DFT results

LuBiO3 [R3c] by the study of doping limits (r2SCAN, against HSE06's band edges) → p-type doping limit above the VBM 1.29 eV